At the LAK level, MgBeSi2As4 in I-4 (-3% biaxial strain in the (001) plane) shows a volume of 21 Å³/atom. At the OFR2 level, Cr1 Mo5 in C2/m (+1% uniaxial deformation along [010]) shows a DOS within ~0.2 eV of EF of 0.629 states/eV per atom. At the r²SCAN level, 1T-PtSe₂ (ε_biax = +2.25% in the (0001) plane) shows a computed Eg of 0.0 eV. In experiments on PtSe2 (1T, P-3m1), the band gap is 0.62 eV (film, bilayer, scanning tunneling spectroscopy). According to SevenNet-0 (machine-learned potential), Cu1 I5 Na4 in R-3m has a lowest Γ-point phonon frequency excluding acoustic modes (imaginary reported as negative) of -31.40 cm⁻¹. According to r²SCAN, As2 Ba1 Ge1 O8 in C2/m (ε_biax = -1.6% in the (001) plane) has a volume of 14 Å³/atom. At the r²SCAN level, Ga2 O6 Sn7 in C2/m shows a mean radius of the first coordination shell around the tin site of 2.363 Å. According to r²SCAN, Al1 In5 P6 in Pm (ε_biax = +1.5% in the (010) plane) has an orientationally averaged effective hole mass (harmonic average) of 0.203 mₑ, an energy difference ΔE with respect to the unstrained lattice of 4.883 meV per atom and a ⟨σ∥⟩ (tension positive) of 2.095 GPa. At the HSE level, Cu2 Lu1 Te4 Y1 in P2/m shows a computed Eg of 0.9 eV. At the HSE level, In3 N2 Sn2 Ti1 in P3m1 shows a computed Eg of 0.0 eV. At the HSE level, Zr2AuGa3 in R-3m (+2.4% biaxial strain in the (11-20) plane) shows a DOS within ~0.2 eV of EF of 0.335 states/eV per atom. At the rVV10 level, CH₄N₂Se in P-42₁m shows a volume of 13 Å³/atom. At the TM level, Cr1 N4 Nb1 Ti2 in I-4m2 (remark: doubtful: it includes the strain energy of another functional's geometry) shows a formation energy from the elements of -1.3 eV per atom. According to MS-B86bl, Au2 Fe4 Pd1 in Cmmm (remark: doubtful: it includes the strain energy of another functional's geometry) has a formation energy from the elements of 0.0 eV per atom. At the LAK level, Mo1 Te4 Ti1 in P-6m2 shows a computed Eg of 0.0 eV. At the PET-OMAD-S (machine-learned potential) level, Cu9In4 in P-43m (at 7.5 GPa) shows a lowest Γ-point phonon frequency excluding acoustic modes (imaginary reported as negative) of 28.11 cm⁻¹. According to LDA, Cl4 F1 K2 Mn1 in P4/mmm has a DOS within ~0.2 eV of EF of 0.273 states/eV per atom, a spin polarization around the Fermi energy of 100 % and a largest single-site spin moment (m_max) of 3.317 Bohr magnetons. According to PET-OMat-S (machine-learned potential), Au2 Pd10 S1 Se1 in I4/mmm (-1% uniaxial deformation along [001]) has a volume of 16 Å³/atom. At the r2SCAN+rVV10 level, Hf2 Ta1 Te6 in C2/m shows a DOS within ~0.2 eV of EF of 0.418 states/eV per atom. According to evGW0@r2SCAN, Hf1 N8 Si5 in I-4 has a computed Eg of 5.0 eV. According to PET-OMat-S (machine-learned potential), Ga6 In1 P6 Sb1 in R3m has a lowest Γ-point phonon frequency excluding acoustic modes (imaginary reported as negative) of 34.91 cm⁻¹. At the SevenNet-0 (machine-learned potential) level, Hg4 Se2 Te3 Zn1 in R3m shows an elastic stiffness constant C44 of 8.49 GPa, a Poisson's ratio (Voigt–Reuss–Hill average) of 0.390, a longitudinal acoustic velocity (polycrystalline average) of 2.591 km s⁻¹, a speed of sound (shear waves, polycrystal) of 1.099 km s⁻¹ and a Debye temperature from elastic wave velocities of 115.6 K. According to r²SCAN, Ni8Al in I4/mmm has a compression modulus of 209 GPa. According to GGA-PBEsol, Au8 In1 Pd2 Sn1 in P-1 (ε_biax = -1.5% in the (001) plane) has a DOS within ~0.4 eV of EF of 0.325 states/eV per atom and a ⟨σ∥⟩ (tension positive) of -1.794 GPa. According to rVV10, C30H12O4 in P-1 (at 6 GPa) has an orientationally averaged effective hole mass (harmonic average) of 1.034 mₑ.